- (010)-oriented BiSbSeTe2 surface (space group Cm), 8.5 Å thick film: PBE+D3 electron affinity (EA) 4.00 eV
- CoNi2, (0001) film, about 12 Å thick ({111} on the underlying cubic axes), with Ru for the outermost Ni: GGA-PBEsol density of electronic states g(E) within roughly 0.2 eV on either side of the Fermi level 1.366 states/eV per atom, spin polarization near the Fermi level -27.35 %, maximum spin magnetic moment on a single atom 1.301 μ_B
- (110)-oriented MoGeSi surface (space group I4mm), 9.3 Å thick film: PBEsol+SOC density of electronic states g(E) within roughly 0.2 eV on either side of the Fermi level 0.554 states/eV per atom
- TiSnS2Se2 (space group Pm), two-dimensional (2D) nanosheet, 1-layer: r2SCAN+D3(BJ)-ATM cleaving energy 0.26 J/m2